First-principles data

At the DFT-PBEsol level, Co1 Cu1 Ge1 Si1 (space group Pm, monoclinic) (+0.8% uniaxial strain along [010]) shows a mean atomic volume of 13.0 Å^3/atom.

At the DFT-PBEsol level, CdInGaS4 (space group P222) (remark: doubtful) shows a directionally averaged hole effective mass (harmonic mean) of 0.424 m_e.

According to optB86b-vdW, Co2 Fe3 Ni1 (space group P-3m1, trigonal) (on the lattice of Fe3Co2Pd) has a calculated VBM–CBM gap of 0.00 eV.

At the DFT-r2SCAN level, Hf2Ti2CN3 (space group Cm) (+1.6% biaxial strain in the (001) plane) shows a mean atomic volume of 11.0 Å^3/atom.

According to optB86b-vdW, RbWP2F (space group P4/mmm) has a formation energy per atom of -0.61 eV/atom.

At the HSE06@PBE level, Hf1 S5 Se1 Zr2 (space group P3m1, trigonal) (+4.5% shear strain between [1-100] and [11-20]) shows a calculated VBM–CBM gap of 0.95 eV.

At the PET-OMat-S (machine-learned potential) level, ordered Sn0.5Si0.5O2 (space group Cmmm, orthorhombic) (-1% biaxial strain in the (001) plane) shows an E_strain of 2.467 meV per atom and an average in-plane normal stress (+ tensile, − compressive) of -3.943 GPa.

At the DFT-PBE level, ordered Cd0.5Hg0.5Se (space group P-4m2, tetragonal) (+0.5% biaxial strain in the (001) plane) shows a mean atomic volume of 30.3 Å^3/atom.

According to HSE06@PBE, Ca1 Cs1 H3 (space group Pm-3m, cubic) has a calculated VBM–CBM gap of 4.23 eV.

According to rigid-ion Morse (force field), ordered Sn0.5Ge0.5O2 (space group Cmmm, orthorhombic) (+1% biaxial strain in the (001) plane, other dimensions held) has an E_strain of 3.709 meV per atom and an average in-plane normal stress (+ tensile, − compressive) of 5.429 GPa.

At the DFT-r2SCAN level, Cd2 Se2 Sn1 Te1 (space group P3m1, trigonal) (at 4.5 GPa) shows an average DOS within approximately ±0.2 eV of the Fermi level of 0.127 states/eV per atom.

At the DFT-PBEsol level, ordered Mg0.25Cd0.5Zn0.25O (space group Cm, monoclinic) shows a mean atomic volume of 13.9 Å^3/atom.